[r2SCAN+rVV10] 2×2 Ga adatom structure of clean GaN(000-1), reaction GaCl3(g) → GaCl2* + Cl* (dissociative adsorption; GaCl2 goes to the N rest atom and Cl to the Ga adatom) at an adatom and the nearest rest atom (bare Ga and bare N), periodic surface cell, 1.05 nm²: d(Ga-N) of the new bond, product = 1.95 Å, d(Cl-Ga) of the new bond, product = 2.13 Å